formula, space group, case, functional, result
wurtzite GaN, P63mc, "Ge on Ga's site next to interstitial N, charge +1, spin 1/2, about C1 symmetry", DD-PBE0 on HSE06 geometries, summed spin population Σρ(Ga) 0.05 electrons; summed spin population Σρ(Ge) 0.02 electrons; summed spin population Σρ(N) 0.93 electrons
3C-gallium(III) phosphide, -, "Si-vacancy pair (Si_{Ga}–V_{Ga}), 0 charge state, spin-1, near-Cs symmetry", DD-PBE0 on HSE06 geometries, summed spin population Σρ(Ga) 0.20 electrons; summed spin population Σρ(P) 1.80 electrons; summed spin population Σρ(Si) 0.00 electrons